r2SCAN+rVV10 gives a surface Mo atom (bonded to H and 10 Mo, and to S of the adsorbate; 0.1 Å above the adsorbate-free surface's top heavy atom) beside reacted PhSH (split into C6H5S (on Mo) and H (on Mo)) on pristine molybdenum (110) substrate (coverage = 0.89/nm2) (remark: other products may be lower) a d(Mo–H) of 2.01 Å, a smallest bond length d(Mo–Mo) of 2.68 Å, a d_max(Mo–Mo) of 3.18 Å and a length of the Mo-S bond to the adsorbed species of 2.53 Å.